formula & symmetry & method & cell volume per atom [A^3/atom] \\
\hline
cubic ZnRhFeTa & F$\bar{4}$3m & MACE-MPA-0 (machine-learned potential) & 14 \\
monoclinic Pb$_4$Zn$_2$Ba$_3$ & C2/m & HSE06 & 35 \\